DFT results

MoOS (F-43m), +3.6% shear strain between [001] and [110]
functional: PET-OMat-S (machine-learned potential)
energy relative to the unstrained structure: 2.216 meV atom⁻¹
σ_shear: 1.295 GPa

Ag-Cu-Au-Sn compound AgCu₂AuSn₂ (I4mm), +2% biaxial strain in the (100) plane, other dimensions held
functional: PET-MAD-S 1.6 (machine-learned potential)
energy relative to the unstrained structure: 8.910 meV atom⁻¹
average of the two in-plane principal stresses (tension taken as positive): 3.675 GPa

Fe₃LaB₄O₁₂ (R32), -0.75% biaxial strain in the (0001) plane
functional: PET-OMat-S (machine-learned potential)
remark: not the ground state
energy relative to the unstrained structure: 1.320 meV atom⁻¹
average of the two in-plane principal stresses (tension taken as positive): -2.687 GPa

Al₃AsSb₂ (P3m1), -2% biaxial strain in the (10-10) plane
functional: PET-OMAD-S (machine-learned potential)
energy relative to the unstrained structure: 7.451 meV atom⁻¹
average of the two in-plane principal stresses (tension taken as positive): -2.230 GPa

cadmium mercury selenide Cd₅HgSe₆ (Cm), +2.4% uniaxial strain along [100]
functional: SevenNet-l3i5+D3(BJ) (machine-learned potential)
energy relative to the unstrained structure: 1.829 meV atom⁻¹
σ_uniaxial (tensile > 0): 0.862 GPa

tantalum niobium nitride Ta₂NbN₃ (P-6), -0.75% biaxial strain in the (10-10) plane
functional: SevenNet-l3i5 (machine-learned potential)
energy relative to the unstrained structure: 1.798 meV atom⁻¹
average of the two in-plane principal stresses (tension taken as positive): -3.275 GPa

Ba3AsPO8 (R3m), +4.5% uniaxial strain along [0001]
functional: r²SCAN
remark: doubtful
energy relative to the unstrained structure: 9.904 meV atom⁻¹

BaAlGeH (P3m1), -0.75% uniaxial strain along [0001]
functional: r²SCAN
energy relative to the unstrained structure: 0.333 meV atom⁻¹
σ_uniaxial (tensile > 0): -0.489 GPa

zinc blende cadmium(II) telluride, +3.6% uniaxial strain along [001]
functional: rSCAN
energy relative to the unstrained structure: 3.448 meV atom⁻¹
σ_uniaxial (tensile > 0): 0.953 GPa

Ni-Au-Sn-Bi compound NiAuSn₆Bi₂ (C2), -2.25% biaxial strain in the (010) plane
functional: PET-OMat-S (machine-learned potential)
energy relative to the unstrained structure: 7.931 meV atom⁻¹
average of the two in-plane principal stresses (tension taken as positive): -2.195 GPa

AlIn₂P₂Sb (Imm2), +2% uniaxial strain along [001], other dimensions held
functional: GGA-PBEsol
energy relative to the unstrained structure: 2.830 meV atom⁻¹
σ_uniaxial (tensile > 0): 1.725 GPa

NiPt₃Ge₂Si₂ (Pm), +2.4% uniaxial strain along [001], other dimensions held
functional: PET-OMat-S (machine-learned potential)
energy relative to the unstrained structure: 5.240 meV atom⁻¹
σ_uniaxial (tensile > 0): 4.269 GPa